Formula & Space group & Method & Tuned short-range Hartree–Fock exchange fraction [%] & Wannier spread Ω of the orbital used for tuning [Å²] \\
\hline
PbLu$_2$O$_4$ & Cmcm & an optimally tuned hybrid (PBE-based) & 20.6 & 2.36 \\